DFT results

a-InGaZnO₄ obtained at a quenching rate of 270 K ps⁻¹, Ga atom (bonded to 5 O; 3.06 Å from the defect) at an O vacancy holding two H (charge 0; as two H on metals; the missing O was bonded to 2 In, 1 Ga and 1 Zn; nearest metals Ga at 1.8 Å, In at 2.2 Å, In at 2.3 Å, Zn at 2.3 Å and In at 3.6 Å) by r²SCAN (remark: such values missed their lab check; a learned potential made the glass; the sign means little, as η is near 1) => quadrupole coupling C_Q of ⁷¹Ga 11.6 MHz, field-gradient asymmetry η 0.95
amorphous In-Ga-Zn-O (In:Ga:Zn = 4:2:3), Ga atom (bonded to 4 O; 3.92 Å from the defect) at an O vacancy holding two H (charge +2; as one H on metal and a hydroxyl; the missing O was bonded to 3 In and 1 Zn; nearest metals In at 2.0 Å, Zn at 2.1 Å, In at 2.3 Å, In at 2.7 Å and Ga at 3.1 Å) by HSE06 on r2SCAN geometries (remark: such values missed their lab check; a learned potential made the glass) => quadrupole coupling C_Q of ⁷¹Ga 20.4 MHz
amorphous-phase Ga₂O₃, Ga atom (bonded to 5 O; 3.44 Å from the defect) at an O vacancy holding two H (charge 0; as two H on metals; the missing O was bonded to 3 Ga; nearest metals Ga at 1.8 Å, Ga at 1.8 Å, Ga at 2.5 Å, Ga at 3.1 Å and Ga at 3.5 Å) by HSE06 on r2SCAN geometries (remark: such values missed their lab check; a learned potential made the glass) => quadrupole coupling C_Q of ⁷¹Ga 14.2 MHz
amorphous Ga-Zn oxide (Ga:Zn = 5:1), Ga atom (bonded to 5 O; 3.81 Å from the defect) at interstitial H (charge -1; as H on metal; nearest metals Ga at 1.6 Å, Ga at 2.4 Å, Ga at 2.9 Å, Ga at 3.0 Å and Zn at 3.1 Å) by LAK on r2SCAN geometries (remark: such values missed their lab check; a learned potential made the glass; usually not the lowest form at this charge) => quadrupole coupling C_Q of ⁷¹Ga 25.8 MHz
amorphous In-Ga oxide (In:Ga = 3:1), Ga atom (bonded to 4 O; 2.20 Å from the defect) at an O vacancy holding two H (charge +2; as one H on metal and a hydroxyl; the missing O was bonded to 1 In and 2 Ga; nearest metals Ga at 1.7 Å, Ga at 2.2 Å, In at 2.4 Å, In at 3.2 Å and Ga at 3.4 Å) by r²SCAN (remark: such values missed their lab check; a learned potential made the glass; includes a lasting rearrangement of the glass) => quadrupole coupling C_Q of ⁷¹Ga 36.6 MHz, field-gradient asymmetry η 0.26
amorphous In-Ga-Zn-O (In:Ga:Zn = 1:3:2), Ga atom (with a share of the trapped electrons; neighbours O at 1.88, 1.89 and 1.95 Å; nearest metal Ga at 2.57 Å; 1.76 Å from the defect) at an O vacancy (charge 0; the missing O was bonded to 2 Ga and 1 Zn; nearest metals Ga at 1.5 Å, Ga at 1.8 Å, Zn at 2.7 Å, Ga at 3.4 Å and Zn at 3.5 Å) by LAK on r2SCAN geometries (remark: such values missed their lab check; a learned potential made the glass) => quadrupole coupling C_Q of ⁷¹Ga -22.0 MHz, field-gradient asymmetry η 0.70
amorphous Ga-Zn oxide (Ga:Zn = 1:1), Ga atom (neighbours O at 1.83, 1.88 and 1.90 Å; H at 1.56 Å; nearest metal Zn at 2.95 Å; 1.56 Å from the defect) at an O vacancy holding two H (charge +2; as one H on metal and a hydroxyl; the missing O was bonded to 2 Ga and 2 Zn; nearest metals Ga at 1.8 Å, Zn at 2.6 Å, Zn at 2.9 Å, Ga at 3.0 Å and Zn at 3.1 Å) by LAK on r2SCAN geometries (remark: such values missed their lab check; a learned potential made the glass) => quadrupole coupling C_Q of ⁷¹Ga -25.8 MHz, field-gradient asymmetry η 0.08
amorphous In-Ga-Zn-O (In:Ga:Zn = 1:2:1), Ga atom (bonded to 5 O; 2.72 Å from the defect) at an O vacancy holding two H (charge +2; as one H on metal and a hydroxyl; the missing O was bonded to 1 In, 2 Ga and 1 Zn; nearest metals Zn at 1.8 Å, In at 2.0 Å, Ga at 2.4 Å, Ga at 2.8 Å and Ga at 3.2 Å) by HSE06 on r2SCAN geometries (remark: such values missed their lab check; a learned potential made the glass; includes a lasting rearrangement of the glass) => quadrupole coupling C_Q of ⁷¹Ga 16.4 MHz
amorphous In-Ga-Zn oxide (In:Ga:Zn = 2:2:1), Ga atom (bonded to 4 O at 1.84 to 1.87 Å) (the lower in coupling of 2 such), defect-free, quenched sample 8 by HSE06 on r2SCAN geometries (remark: such values missed their lab check; a learned potential made the glass) => quadrupole coupling C_Q of ⁷¹Ga 6.5 MHz
amorphous In-Ga-Zn oxide (In:Ga:Zn = 2:3:1), Ga atom (neighbours O at 1.80, 1.83 and 1.86 Å; H at 1.65 Å; nearest metal Ga at 2.89 Å; 1.61 Å from the defect) at an O vacancy holding one H (charge -1; as H on metal; the missing O was bonded to 1 In and 2 Ga; nearest metals Ga at 1.6 Å, Ga at 2.2 Å, In at 2.5 Å, Ga at 2.7 Å and Ga at 3.5 Å) by HSE06 on r2SCAN geometries (remark: such values missed their lab check; a learned potential made the glass; it may ionize in a larger cell; metals trap two of the electrons, and in HSE06 such forms are almost never as stable as charge +1) => quadrupole coupling C_Q of ⁷¹Ga 15.2 MHz, field-gradient asymmetry η 0.43
amorphous In-Ga-Zn-O (In:Ga:Zn = 3:1:1), Ga atom (bonded to 5 O; 3.55 Å from the defect) at interstitial H (charge +1; as a hydroxyl; nearest metals In at 2.4 Å, In at 2.5 Å, In at 2.6 Å, Ga at 3.1 Å and In at 3.1 Å) by LAK on r2SCAN geometries (remark: such values missed their lab check; a learned potential made the glass) => quadrupole coupling C_Q of ⁷¹Ga 14.8 MHz
amorphous In-Ga-Zn-O (In:Ga:Zn = 10:1:1), Ga atom (bonded to 6 O; 3.65 Å from the defect) at an O vacancy (charge 0; the missing O was bonded to 4 In; nearest metals In at 1.7 Å, In at 2.3 Å, In at 2.6 Å, In at 2.7 Å and Ga at 3.4 Å) by LAK on r2SCAN geometries (remark: such values missed their lab check; a learned potential made the glass; it may ionize in a larger cell) => quadrupole coupling C_Q of ⁷¹Ga -10.7 MHz
amorphous indium gallium oxide with an atomic In:Ga ratio of 1:1, Ga atom (bonded to 4 O; 3.50 Å from the defect) at an O vacancy holding one H (charge -1; as H on metal; the missing O was bonded to 1 In and 2 Ga; nearest metals Ga at 1.9 Å, Ga at 2.1 Å, In at 2.2 Å, In at 3.5 Å and Ga at 3.7 Å) by r²SCAN (remark: such values missed their lab check; a learned potential made the glass; metals trap two of the electrons, and in HSE06 such forms are almost never as stable as charge +1) => quadrupole coupling C_Q of ⁷¹Ga 24.2 MHz, field-gradient asymmetry η 0.59
amorphous In-Ga-Zn oxide (In:Ga:Zn = 1:4:1), Ga atom (neighbours O at 1.88, 1.92, 1.93 and 2.32 Å; H at 1.53 Å; nearest metal Ga at 3.08 Å; 1.53 Å from the defect) at an O vacancy holding one H (charge -1; as H on metal; the missing O was bonded to 1 In and 2 Ga; nearest metals Ga at 1.7 Å, In at 1.8 Å, Ga at 2.3 Å, Ga at 3.2 Å and Ga at 3.3 Å) by LAK on r2SCAN geometries (remark: such values missed their lab check; a learned potential made the glass; metals trap two of the electrons, and in HSE06 such forms are almost never as stable as charge +1) => quadrupole coupling C_Q of ⁷¹Ga -25.6 MHz, field-gradient asymmetry η 0.75
amorphous indium gallium oxide with an atomic In:Ga ratio of 1:5, Ga atom (bonded to 4 O at 1.81 to 1.90 Å), quenched structure 1, no defects by r²SCAN (remark: such values missed their lab check; a learned potential made the glass) => quadrupole coupling C_Q of ⁷¹Ga 21.6 MHz, field-gradient asymmetry η 0.54
amorphous In-Ga-Zn oxide (In:Ga:Zn = 2:1:3), Ga atom (bonded to 5 O; 3.82 Å from the defect) at interstitial H (charge -1; as H on metal; nearest metals In at 1.8 Å, In at 2.5 Å, In at 2.9 Å, In at 3.2 Å and Zn at 3.3 Å) by r²SCAN (remark: such values missed their lab check; a learned potential made the glass; usually not the lowest form at this charge) => quadrupole coupling C_Q of ⁷¹Ga 20.4 MHz, field-gradient asymmetry η 0.43
amorphous In-Ga-Zn-O (In:Ga:Zn = 5:1:6), Ga atom (bonded to 4 O; 3.78 Å from the defect) at interstitial H (charge +1; as a hydroxyl; nearest metals Zn at 2.6 Å, Ga at 2.7 Å, Zn at 2.8 Å, Zn at 2.8 Å and In at 2.9 Å) by LAK on r2SCAN geometries (remark: such values missed their lab check; a learned potential made the glass; the sign means little, as η is near 1) => quadrupole coupling C_Q of ⁷¹Ga 24.1 MHz